crystal	space group	system	theory	remark	result
amorphous InGaZnO4	-	Zn atom (bonded to 5 O; 2.51 Å from the defect) at interstitial H (charge +1; as a hydroxyl; nearest metals Ga at 2.4 Å, Zn at 2.5 Å, Zn at 2.7 Å, Zn at 2.8 Å and Ga at 2.9 Å)	r2SCAN	such values missed their lab check; a learned potential made the glass; includes a lasting rearrangement of the glass	QCC C_Q for Zn-67 27.6 MHz; EFG asymmetry parameter η 0.29
gaseous IrS2	-	name: iridium disulfide	r2SCAN-D4//ωB97X-D3(BJ)	not checked against measurements	vertical ionisation energy (VIE) 8.93 eV; adiabatic electron affinity E_ea 2.88 eV; VDE (anion) 2.97 eV
HfSiO4 (hafnium silicate)	I41/amd	Ru in an interstitial position	r2SCAN	-	nearest-neighbour Ru–O distance, charge state +4 1.97 angstrom; nearest-neighbour Ru–O distance, charge state +3 2.01 angstrom; nearest-neighbour Ru–O distance, charge state +2 2.05 angstrom; nearest-neighbour Ru–O distance, charge state +1 2.06 angstrom; nearest-neighbour Ru–O distance, charge state 0 2.03 angstrom; nearest-neighbour Ru–O distance, charge state -2 2.07 angstrom
β-phase Ga2O3 (C2/m) at a doping level of 1.6×10²¹ cm⁻³ (H substituting for 2.78% of the O atoms)	-	periodic array of neutral dopants, site beside 3 Ga (1 of them tetrahedral), at the undoped r2SCAN lattice, site symmetry m, no spin-orbit coupling	HSE06 on r2SCAN geometries	not checked against measurements; another form is close in energy, and other methods may prefer it	VBM shift upon doping, with host-core alignment -0.046 eV; valence-band-edge spectral weight after doping 89 %; proportion of the VBM wavefunction residing on H 0.1 %; dopant-induced CB edge shift (host-core reference) 0.028 eV; spectral weight retained by the conduction band edge 93 %; H share of the CB edge 1.7 %